compound  symmetry  case  functional  remark  result
In1 Te1  -  nanosheet, +1% biaxial strain in its plane  DFT-PBE  -  hole mass (harmonic mean over directions) 2.457 m_e; energy relative to the unstrained cell 1.096 meV/atom; mean in-plane stress, positive in tension 0.496 N/m
ordered Sn<sub>0.25</sub>Ge<sub>0.25</sub>Si<sub>0.5</sub>O<sub>2</sub>  Imm2, no. 44  at 5 GPa  DFT-PBEsol  -  hole mass (harmonic mean over directions) 1.292 m_e
Ag1 O1 Rb1  I4/mmm, no. 139  -0.5% biaxial strain in the (001) plane  DFT (r2SCAN)  doubtful  hole mass (harmonic mean over directions) 3.880 m_e
Ba3 O9 Ti2 Zr1  Pmm2, no. 25  -  PW91  doubtful  hole mass (harmonic mean over directions) 1.253 m_e
In2GaAl2P5  Cm  -3% biaxial strain in the (001) plane  mBJ  doubtful  hole mass (harmonic mean over directions) 0.352 m_e
ordered PbZr<sub>0.5</sub>Ti<sub>0.5</sub>O<sub>3</sub>  P4/mmm, no. 123  started as P4/mmm  DFT (r2SCAN)  -  hole mass (harmonic mean over directions) 0.472 m_e
O4 Sn1 Zn2  Pbam, no. 55  +1% biaxial strain in the (001) plane  DFT-PBEsol  doubtful  hole mass (harmonic mean over directions) 4.149 m_e
ordered MgS<sub>0.4</sub>Se<sub>0.4</sub>Te<sub>0.2</sub>  I-4m2, no. 119  -  DFT-PBE  -  hole mass (harmonic mean over directions) 0.682 m_e
CdZn4S5  R3m  +1.2% biaxial strain in the (10-10) plane  DFT-PBEsol  -  hole mass (harmonic mean over directions) 0.506 m_e; energy relative to the unstrained cell 2.025 meV/atom; mean in-plane stress, positive in tension 1.487 GPa
scheelite LaNbO<sub>4</sub>  -  +0.75% biaxial strain in the (001) plane  DFT-PBE  doubtful  hole mass (harmonic mean over directions) 2.342 m_e
Ba1 O2 S1 Ti1  Pm, no. 6  -1.6% uniaxial strain along [010]  DFT (LDA)  -  hole mass (harmonic mean over directions) 0.555 m_e; energy relative to the unstrained cell 1.160 meV/atom; uniaxial stress, positive in tension -1.289 GPa
Ca1 O6 Pb1 Ti2  I-42m, no. 121  -  DFT (LDA)  doubtful  hole mass (harmonic mean over directions) 0.959 m_e
ordered Mg<sub>0.5</sub>Zn<sub>0.5</sub>S<sub>0.75</sub>Se<sub>0.25</sub>  P3m1, no. 156  +0.8% biaxial strain in the (10-10) plane  DFT-PBEsol  -  hole mass (harmonic mean over directions) 0.568 m_e; energy relative to the unstrained cell 0.691 meV/atom
ordered Ge<sub>0.5</sub>Si<sub>2.5</sub>N<sub>4</sub>  Pm, no. 6  -0.75% biaxial strain in the (100) plane  GFN1-xTB (tight binding)  -  hole mass (harmonic mean over directions) 1.827 m_e; energy relative to the unstrained cell 1.353 meV/atom; mean in-plane stress, positive in tension -2.518 GPa
ScInSi2O7  C2  -2% biaxial strain in the (010) plane  DFT-PBE  -  hole mass (harmonic mean over directions) 2.333 m_e
O8 Sc1 Si2 Ta1  I-4m2, no. 119  +2% uniaxial strain along [001], other dimensions held  optB86b-vdW  -  hole mass (harmonic mean over directions) 2.442 m_e